Computed values

## Sc₃GeTe₂ (010) (space group C2/c), 12.0 Å slab
r2SCAN+SOC results
work function: 3.6 eV

## TiWNi₂Si₂ (010) (space group P2₁/m), 5.4 Å slab
GGA-PBEsol results
work function: 4.8 eV

## BaSrMg₂Bi₄ (100) (space group I4mm), 11.6 Å slab
r²SCAN results
work function: 3.8 eV

## CaYCu₂Ga₄ (110) (space group Amm2), 7.1 Å slab
GGA-PBEsol results
work function: 3.2 eV

## Au8AgIn2 (space group Immm), (001) surface, 5.9 Å film
r²SCAN results
remark: doubtful
work function: 4.7 eV

## Rh₂AgZn₃ (110) (space group P4/mmm), 8.6 Å slab
r²SCAN results
work function: 4.7 eV

## Rh₅NiAl₄ (110) (space group P4/mmm), 6.3 Å slab
HSE results
work function: 4.6 eV

## YRh₂Zn₂ (100) (space group P4/mbm), 18.0 Å slab
rev-vdW-DF2 results
work function: 4.6 eV